Calculated properties

formula	space group	case	theory	remark	result
tetragonal Hf<sub>3</sub>TaMn<sub>4</sub>	P4/mmm	-	PET-OMat-S (machine-learned potential)	-	enthalpy of formation -0.2 eV/atom
Mn3Ni	P63/mmc	(0001) surface, 5.9 Å film	LDA	doubtful	WF 5.0 eV
orthorhombic Cd<sub>3</sub>Zn<sub>2</sub>SeTe<sub>4</sub>(0 1 0)	Imm2	8.8 Å thick	HSE06	-	electron affinity (EA) 3.7 eV
triclinic Hf<sub>5</sub>ZrC<sub>3</sub>O<sub>2</sub>	P1	-	PBEsol	-	bulk modulus B<sub>0</sub> 209 GPa